Calculated properties

At the ωB97M-V/SMD//B3LYP-D4 level, the 3rd TS of Si-Ge scission in SiGe wet etching (etchant HF, water solvent, cluster model Si(GeH₃)(OH)₂-GeH₃) (4 further explicit waters, etchant at 1 mol/L, associative path; at this point: H transfer) shows an intrinsic atomic orbital charge on the central Si of 1.61 e and an intrinsic atomic orbital charge on the leaving Ge of -0.20 e.

According to r2SCAN, Mo (bcc) sigma-5 (210)[001] symmetric tilt boundary containing Y (most compressed Mo substitutional site, solute coverage 1/0.89 nm⁻²) (remark: this method missed its lab check) has a segregation energy from a substitutional site in bulk Mo (negative if bound) of -0.54 eV.

According to PBEsol on HSE06 geometries, the Al_Hf–Al_Zr center in HfZrO₄ (Pc) (polar orthorhombic phase, Hf and Zr in alternate (001) planes, charge -1, spin 1/2, about C1 symmetry, nucleus: Hf with 7 O at 2.00 to 2.42 Å, 2.42 Å from the atom with the most spin) (remark: this charge is never the stable one) has a net spin on the atom (in its Voronoi cell) of -0.006 electrons.

According to LAK with a full core hole on r²SCAN geometries, an O atom (neighbours Zn at 1.86 Å (which has 4 O), Zn at 2.00 Å (4 O), Zn at 2.02 Å (5 O), In at 2.09 Å (5 O)) in amorphous indium zinc oxide with an atomic In:Zn ratio of 1:1 (defect-free quenched configuration #6, spectral broadening 1 eV, measured ZnO peak used as the energy calibration standard) (remark: not checked against measurements; a learned potential made the glass) has a peak cross-section of the O K-edge absorption (1st of 2 peaks) of 1.08 Mb and a peak cross-section of the O K-edge absorption (2nd of 2 peaks) of 0.85 Mb.

At the binary-encounter-Bethe (BEB) theory on G0W0 levels//ωB97X-D3(BJ) level, gaseous HfCl3(OSiH3) (name: trichloro(siloxo)hafnium) (remark: not checked against measurements) shows a total electron-impact ionization cross section at 100 eV of 18.8 Å², a total electron-impact ionization cross section at 200 eV of 14.6 Å², a total electron-impact ionization cross section at 500 eV of 8.48 Å² and a total electron-impact ionization cross section at 1000 eV of 5.11 Å².

At the PBEsol + Landauer transport level, the Si-terminated fluorite CoSi2(111) / 4 atomic planes of hcp Ti(0001) / Si-terminated fluorite CoSi2(111) junction (bottom layer first, near-coincidence cell with 7, 12 and 7 surface unit cells, strain no more than 1.5%, twist angles between neighbouring crystals' close-packed directions θ1 = 11°, θ2 = 11°, parallel lead orientations (no twin)) (remark: the same calculation in r2SCAN missed its lab check on sharp joins of pure metals; an idealized interface; a layer is distorted or partly rebuilt; its magnetic state is unsure) shows a specific resistance of 3.44 fΩ m², a mean electron reflection probability of 74.0 % and a Landauer conductance per area of 0.2149 ×10¹⁵ S/m².

At the HSE06 level, the point defect Mgᵢ in luzonite Ga₃AlAs₄ (P4̄3m) (chemically ordered alloy) (remark: the guest may have taken a host atom's site) shows a distance from the Mg atom to its nearest neighbour, As (charge 0) of 2.44 Å.

At the ωB97X-D3(BJ) level, the gas-phase oxidative addition NbHCp2 + HCl → NbH2Cp2Cl shows a Hirshfeld charge on the Nb in the first reactant of 0.39 e, a Cl-H distance (reacting bond in the second reactant) of 1.28 Å, a Cl-H Mayer bond order (reacting bond in the second reactant) of 0.99 and a Hirshfeld charge on the Cl in the second reactant of -0.13 e.

At the r²SCAN+rVV10//rev-vdW-DF2 level, Zr(CH3O)(MeCp)2(CH3) adsorbed on Si-terminated ZrSi2(021) (axes c < a < b) (remark: the same calculation in rev-vdW-DF2 missed its lab check on binding energies) shows a harmonic free energy of adsorption at 10 Pa (200 °C) of -0.06 eV, a harmonic free energy of adsorption at 10 Pa (300 °C) of 0.25 eV and a harmonic free energy of adsorption at 10 Pa (400 °C) of 0.56 eV.

According to HSE06, the B_Ge–N_Ge center in diamond-cubic Ge (spin state with total moment 2 μB for defect charge -2 and 1 μB for defect charge -3) (remark: one charge is never the lowest (negative U); the spin is unsure; a lower electronic state was found; it has rearranged away from the named sites; the pair isn't bound at some charges; such values missed their lab check) has a relaxation energy (charge -2, from the geometry of charge -3) of 0.20 eV, a Huang Rhys factor (charge -2, from the geometry of charge -3) of 13, an effective phonon energy (charge -2, along the -2/-3 configuration coordinate) of 15 meV, a relaxation energy (charge -3, from the geometry of charge -2) of 0.13 eV, a Huang Rhys factor (charge -3, from the geometry of charge -2) of 10 and an effective phonon energy (charge -3, along the -2/-3 configuration coordinate) of 13 meV.

According to LC-ωPBE-D3(BJ)/SMD//B3LYP-D4, the splitting of NbO(OH)₂-ONbO(OH)₂ (Nb₂O₅ model cluster) at the Nb–O bond by H₂O₂ (its O–O bond remaining unbroken) under aqueous conditions (3 additional explicit waters, etchant concentration 1 mol/L, via initial coordination of the entering group to the metal) (remark: this method missed its lab check; no saddle was found, so a constrained structure stands in for it; includes the metal's uptake of water; the metal may hold too few waters; forms with a further bridge, which can be much lower, were left out) has a Gibbs energy of the fourth transition state relative to the separated reactants (Nb-O breaks, 25 °C) of -11.9 kJ/mol.

At the r²SCAN-D4//ωB97X-D3(BJ) level, the protonolysis reaction Pt(CH₃)₂(CO)₂(g) + CH₃OH(g) → Pt(CH₃O)(CH₃)(CO)₂(g) + CH₄(g) (remark: the same calculation in ωB97M-V missed its lab check on transition metals' reaction enthalpies) shows a reaction enthalpy at 298 K of -28.3 kJ/mol.

At the r2SCAN level, the point defect Mg_Ta in TaN (P6̄2m) (most favorable crystallographically distinct site) shows a Bader charge of Mg of 1.73 e, a magnetic moment of Mg of 0 μB, a relaxation volume of -1.1 Å³ and a shortest Mg-N distance of 2.19 Å.

At the optB88-vdW//rev-vdW-DF2 level, the reaction Ti(N(CH3)2)2Cl2* + H* → Ti(N(CH3)2)Cl2* + HN(CH3)2* on Al-terminated γ-TiAl(110) precovered with 6.6 H per nm² (1.37 nm² cell) (remark: the same calculation in rev-vdW-DF2 missed its lab check on clean surfaces' barriers; the layer rearranges into a lower form than its reference; the layer has a lower arrangement that the search missed; the barrier may be too low, as DFT didn't follow the whole path; DFT didn't follow the whole path) shows an activation barrier from the separately adsorbed reactants of 1.93 eV.

According to r2SCAN, an O atom (bonded to 2 In and 2 Zn; 3.81 Å from the defect) at an O vacancy holding one H (charge +1; as H on metal; the missing O was bonded to 2 In and 2 Zn; nearest metals In at 1.9 Å, Zn at 2.0 Å, Zn at 2.4 Å, In at 2.6 Å and Ga at 3.5 Å) in a-InGaZnO (In:Ga:Zn = 5:1:3) (remark: not checked against measurements; a learned potential made the glass; without the cell's charged background, about 0.2 eV higher per unit of positive charge; with the core hole its sign may differ) has an initial-state O 1s binding-energy shift (relative to its element's mean in the defect-free film) of -0.40 eV and an initial-state O 1s binding-energy shift (relative to the same atom without the defect) of -0.13 eV.

At the r²SCAN+rVV10 level, a short-circuited Cr(001)/BaTiO₃(001)/Cr(001) capacitor with a tetragonal P4mm film (16 cation planes thick, ending in TiO2 below and BaO above, bcc Cr strained to fit the film, abrupt single-domain model, polarized away from the top interface, reached by spontaneous reversal from the opposite polarity) (remark: not checked against measurements) shows an out-of-plane strain in the film's middle (relative to the bulk at the same in-plane lattice) of 0.1 % and a mean out-of-plane polar cation-anion offset in the bulk of 0.14 Å.

According to r²SCAN+rVV10, layered hexagonal (held flat) AlN with Mg on 16.7% of the cation sites and Ti on 16.7% of the cation sites (clamped to the wurtzite phase's (0001) plane at 0% biaxial strain, one quasi-random Al32Mg8Ti8N48 cell) (remark: not checked against measurements) has a lattice constant a of 3.186 Å and a lattice constant c of 4.406 Å.

According to rev-vdW-DF2//r²SCAN+rVV10, the reaction HF(g) → HF(surface, split or whole) on fluorinated MgO(111), with 13.1 bridging F per nm², after adsorbing 4.4 HF per nm² (0.92 nm² cell) (remark: not checked against measurements; a rebuilt layer, which a real surface needn't reach) has a mean reaction energy (from zero up to this coverage) of -1.02 eV and a mean reaction energy (from 2.2 per nm² up to this coverage) of -1.79 eV.

At the detailed balance with unit sticking on r²SCAN+rVV10//rev-vdW-DF2 level, adsorbed ZrI₃ on the Al-terminated ZrAl₃(110) slab in the D0₂₃ structure (remark: the same calculation in rev-vdW-DF2 missed its lab check on binding energies) shows a log10 of the desorption rate constant in s⁻¹ (200 °C) of -17.7, a log10 of the desorption rate constant in s⁻¹ (300 °C) of -11.6 and a log10 of the desorption rate constant in s⁻¹ (400 °C) of -7.3.

According to HSE06, the F_C–Ge_Si center in 4H-SiC (P6₃mc) (4H polytype, charge 0, spin 1/2, on the hexagonal site of Si and the quasi-cubic site of C, about C1 symmetry, nucleus: C with 4 Si at 1.87 to 1.90 Å, 4.41 Å from the atom with the most spin) has an isotropic ¹³C hyperfine coupling a of 30.3 MHz, an axial ¹³C hyperfine coupling b (A∥ = a + 2b) of 1.56 MHz, a net spin on the atom (in its Voronoi cell) of 0.018 electrons, a net s spin on the atom (in its PAW sphere) of 0.004 electrons and a net p spin on the atom (in its PAW sphere) of 0.008 electrons.

At the LAK on r²SCAN geometries level, an O atom (bonded to 3 Ga; 2.86 Å from the defect) at an O vacancy (charge 0; the missing O was bonded to 1 In and 2 Ga; nearest metals Ga at 1.5 Å, Ga at 1.7 Å, In at 2.2 Å, Ga at 3.5 Å and Ga at 3.6 Å) in amorphous indium gallium oxide with an atomic In:Ga ratio of 1:5 (remark: such values missed their lab check; a learned potential made the glass) shows a quadrupole coupling C_Q of ¹⁷O of 6.44 MHz.

At the rev-vdW-DF2 level, the PCH₃* → CH₃* + P* step on a η2-CuAl(001) slab with Al/Cu termination, Miller indices referred to axes b < c < a (remark: this method missed its lab check) shows an activation barrier from the adsorbed reactant of 1.07 eV.

According to HSE06//r²SCAN+rVV10, the removal of one surface atom as LaBr3(g) on initially bare hexagonal La2O3(0001), after replacing 1.7 O per nm² by 2 Br each (1.20 nm² cell) (remark: not checked against measurements; an upper bound) has a removal energy (at the easiest site found, with any ligands taken from the surface) of 5.22 eV.

According to RPBE-D3//r²SCAN+rVV10, NF3 adsorbed on bare GaAs(110) (coverage 0.74 per nm², reacted: split into NF (on As and Ga) and 2 × F (on Ga), 2 F-N bonds opened) (remark: the same calculation in r2SCAN+rVV10 missed its lab check; other products may be lower) has a reactive adsorption energy from the gas (negative if exothermic) of -3.55 eV.

At the DD-PBE0 on HSE06 geometries level, the P_N–Beᵢ center in wurtzite GaN (charge +1, spin 1/2, about Cs symmetry, nucleus: Be with 2 N at 1.73 Å, 1 P at 2.09 Å and 5 Ga at 2.23 to 2.42 Å, part of the defect and with the most spin) (remark: this charge is never the stable one) shows an isotropic ⁹Be hyperfine coupling a of -71.5 MHz, an axial ⁹Be hyperfine coupling b (A∥ = a + 2b) of -4.40 MHz, a quadrupole coupling eQVzz/h of ⁹Be of 0.44 MHz and a net spin on the atom (in its Voronoi cell) of 0.335 electrons.

According to r²SCAN on HSE06 geometries, the W_In–V_In center in bixbyite In₂O₃ (charge +1, spin 1/2, on the In site with 6 O at a mean 2.18 Å and the In site with 6 O at a mean 2.19 Å, about C1 symmetry, nucleus: W with 6 O at 1.78 to 2.15 Å, part of the defect, 5.44 Å from the atom with the most spin) (remark: this charge is never the stable one) has a net spin on the atom (in its Voronoi cell) of 0.000 electrons.

At the PBEsol on HSE06 geometries level, the Mg_C–Cᵢ center in C (Fd3̄m) (charge -1, spin 1/2, about Cs symmetry, nucleus: C with 4 C at 1.50 to 1.56 Å, 2.17 Å from the atom with the most spin, mean of 2 alike) shows an isotropic ¹³C hyperfine coupling a of 40.8 MHz, an axial ¹³C hyperfine coupling b (A∥ = a + 2b) of 3.91 MHz and a net spin on the atom (in its Voronoi cell) of 0.035 electrons.

According to HSE06 ΔSCF, a Hf atom (bonded to 5 O at 1.93 to 2.19 Å and 1 H at 2.32 Å; bonded to the added H; 1.4 Å into the amorphous HfO2 from the interface) at an O vacancy with added H (charge +1; at the interface) in a stack of amorphous HfO2 on amorphous SiO2 (remark: atoms' shifts narrowly missed their lab check; one small model of the interface; the frozen core made Hf's shifts 21% too large in test molecules) has a core-level Hf 4f binding-energy shift (relative to the mean line inside the amorphous HfO2 without the defect) of 0.27 eV.

According to RPBE//rev-vdW-DF2, SiHCl₃* → SiHCl₂* + Cl* on Co/Si-terminated CoSi(100) with 8.5 Cl/nm² preadsorbed (surface cell area 1.17 nm²) (remark: the surface itself rearranges; the saddle has no imaginary mode on a rigid slab; the layer rearranges into a higher form than its reference, and a lower one may exist; the reactant is unbound in this method, so this means little) has an activation barrier from the adsorbed reactant of 4.37 eV.

According to RPBE at r²SCAN's lattice, B on Si's site next to interstitial Cr in diamond cubic Si (Fd-3m) (charge +1, Cs but nearly C3v symmetry, local vibrational mode: the 2nd highest of 2) has a harmonic wavenumber (64-site cell, one k-point) of 538 cm-1.

At the rev-vdW-DF2 level, AlH(CH3)2 adsorbed on Al/Rh-terminated RhAl(110) precovered with 5.9 Cl per nm² (1.01 nm² cell) (remark: this method missed its lab check on clean surfaces; a bond is so stretched that an adsorbate may be little more than its pieces; the layer rearranges into a higher form than its reference, and a lower one may exist; it may split as it lands) shows an adsorption energy (negative if bound) of -2.21 eV and a change in adsorption energy from the clean surface (positive if weaker) of 0.22 eV.

According to LDA, layered hexagonal AlN co-doped with 8.33 cat% Be and 8.33 cat% Zr, held flat (unstressed, disorder represented by a single Al₄₀Be₄Zr₄N₄₈ quasirandom cell) (remark: not checked against measurements) has an energy relative to the wurtzite phase of 143.2 meV per formula unit.